{"compound": "non-crystalline InGaZnO4", "system": "O atom (neighbours Ga at 1.81 Å (which has 4 O), Zn at 1.97 Å (4 O), In at 2.08 Å (6 O)), defect-free, quenched sample 6, 1 eV broadening, energy scale calibrated to ZnO's measured peak", "method": "r2SCAN with a full core hole", "remark": "such values missed their lab check; a learned potential made the glass", "O K-edge onset energy (σ = 0.25 Mb) [eV]": 531.98, "O K-edge XAS centroid (528–548 eV) [eV]": 538.56, "O K-edge XAS peak position (1st of 4 peaks) [eV]": 533.9, "hν at the 2nd of 4 O K-edge absorption maxima [eV]": 535.5, "O K-edge absorption peak energy (3rd of 4 peaks) [eV]": 537.8, "photon energy of the 4th of 4 absorption maxima at the oxygen K edge [eV]": 546.0}